- substitutional Al_Si near the interface of SiO₂ on a Si₃N₄ substrate, z = 1.1 Å into a-SiO₂ (z = 0 at interface 2), bonding neighbors: 1 N, 3 O: HSE06 hybrid DFT (remark: one site in one model) net spin moment of the cell at charge 0 1 μ_B, shortest interatomic distance from the Al atom to a bonded neighbour, O, charge state 0 1.714 Å, q_IAO(Al), charge state 0 1.33 e, Hirshfeld spin population of the most spin-polarized atom, N, charge state 0 0.60 μ_B